We ran LAK on r2SCAN geometries on an O atom (bonded to 2 In and 1 Ga; 2.79 Å from the defect) at interstitial H (charge -1; as a hydroxyl; nearest metals Zn at 2.6 Å, Zn at 2.7 Å, Zn at 2.8 Å, In at 2.9 Å and In at 3.3 Å) in amorphous InGaZnO4 cooled from the melt at 270 K/ps (remark: such values missed their lab check; a learned potential made the glass; metals trap two of the electrons, and in HSE06 such forms are almost never as stable as charge +1; includes a lasting rearrangement of the glass) and found that its electric quadrupole coupling constant C_Q of the O-17 nucleus is 5.31 MHz.